Simulation summary

Compound & Symmetry & System & measured & Functional & Remark & Result \\
\hline
NiCrSi$_2$ & R3 & - & - & r2SCAN & - & cell volume per atom 11.7 Å^3/atom \\
Cu$_8$Si$_{25}$ & R$\bar{3}$m & spin polarisation off & - & r2SCAN & - & cell volume per atom 17.6 Å^3/atom \\
Zn$_3$RhSb$_3$ & Cmcm & - & - & r²SCAN+rVV10 & - & magnetic moment 0.00 μB/atom \\
SnGaSbSe$_5$ & C2/m & - & - & r²SCAN+rVV10 & - & ρ$_{calc}$ 5.14 g/cc; energy relative to the most stable decomposition products 128 meV/atom; E$_{coh}$ per atom 3.20 eV per atom \\
Ge & - & (100) slab & Ge (Fd-3m): ionisation energy 4.8 eV (vacuum-cleaved surface) & r2SCAN & - & IP 4.83 eV \\
LiPaUO6 & C2/m & - & - & r2SCAN & - & cell volume per atom 12.4 Å^3/atom \\
KLaAg6Sc3TaO12 & P312 & (2-1-12) surface & - & r2SCAN & - & surface energy γ 0.81 J/m² \\
WVMn$_2$O$_6$ & P1 & - & - & r²SCAN+U & - & ρ$_{calc}$ 6.63 g/cc; energy relative to the most stable decomposition products 61 meV/atom \\
Y2Ge & Ima2 & - & - & r2SCAN & the magnetic order is undecided & highest magnetic moment on any atom 0.19 μ_B; saturation magnetization 0.01 T; absolute value of the spin polarization at E$_F$ 9 %; FM stabilisation energy against the most favourable competing order 1 meV per magnetic atom \\
Nb$_7$B$_2$ & I4/mmm & - & - & r2SCAN & - & ρ$_{calc}$ 8.00 g/cc; energy relative to the most stable decomposition products 268 meV/atom; E$_{coh}$ per atom 6.51 eV per atom; total DOS at the Fermi energy 0.78 per eV per atom \\
LiCo3Fe7GeO16 & R3m & - & - & r²SCAN+U & the magnetic order is undecided & magnetic moment 1.14 μB/atom \\
Cu$_4$BiO$_4$ & P1 & - & - & r²SCAN+rVV10 & - & enthalpy of formation -0.76 eV per atom \\
IrCo$_3$Mn$_2$ & C2/m & spin polarisation off & - & r2SCAN & - & enthalpy of formation 0.34 eV per atom \\
Ni$_{24}$Mn$_3$Ge$_4$Sb & Pm$\bar{3}$m & - & - & r2SCAN & - & enthalpy of formation -0.19 eV per atom \\
Cr$_6$Ti$_5$HfGe$_6$ & P2$_1$/m & - & - & r2SCAN & - & bulk modulus B$_0$ 117 GPa \\
BeB$_2$C & C2 & - & - & r2SCAN & - & enthalpy of formation 0.11 eV per atom \\
GaFeGe & Fddd & - & - & r2SCAN & - & highest magnetic moment on any atom 2.09 μ_B; saturation magnetization 0.52 T; absolute value of the spin polarization at E$_F$ 18 %; FM stabilisation energy against the most favourable competing order 8 meV per magnetic atom \\
Ti$_3$MgK$_4$S$_8$ & R$\bar{3}$m & - & - & r2SCAN & - & bulk modulus B$_0$ 57 GPa \\
SnN2O6 & P21 & - & - & r²SCAN+rVV10 & - & ρ$_{calc}$ 3.67 g/cc; energy relative to the most stable decomposition products 45 meV/atom; E$_{coh}$ per atom 4.11 eV per atom \\
LuFe$_4$P$_2$ & P4$_2$/mnm, #136 & (211) surface & - & r2SCAN & - & E$_{vac}$ − E$_F$ 4.21 eV \\
MnRe$_4$ & R$\bar{3}$m & - & - & r2SCAN & - & bulk modulus B$_0$ 268 GPa \\
Na$_9$Fe$_4$Mo$_5$O$_{28}$P & R3m & - & - & r²SCAN+U & - & cell volume per atom 13.1 Å^3/atom \\
IrLaO$_3$ & Pnma & - & - & HSE06 & - & theoretical electronic band gap 2.34 eV \\
Mo3Ag2Si5 & P4/nmm & - & - & r2SCAN & - & enthalpy of formation -0.32 eV per atom \\
AuTh$_4$As$_3$ & Cmcm & - & - & r²SCAN+rVV10 & - & magnetic moment 0.00 μB/atom \\
LiBiS2 & P-3m1 & - & - & HSE06 & - & theoretical smallest direct gap 1.59 eV \\
In$_2$O & P$\bar{3}$m1 & - & - & r2SCAN & - & cell volume per atom 20.6 Å^3/atom \\
BeCo$_2$Ge & P$\bar{6}$m2 & (10$\bar{1}$1) slab, alternate slab termination & - & r2SCAN & - & surface energy γ 1.21 J/m² \\
ScLiGeS$_4$ & Pnma & - & - & HSE06 & - & theoretical electronic band gap 2.64 eV \\
InLiF$_4$ & I4$_1$/a & - & - & r2SCAN & - & magnetic moment 0.00 μB/atom \\
VTiAgO$_5$ & P$\bar{1}$ & - & - & r2SCAN & - & ρ$_{calc}$ 4.37 g/cc; energy relative to the most stable decomposition products 38 meV/atom; E$_{coh}$ per atom 5.67 eV per atom \\
alpha-PtNa$_2$O$_3$ & C2/c & - & - & r2SCAN & - & enthalpy of formation -1.33 eV per atom \\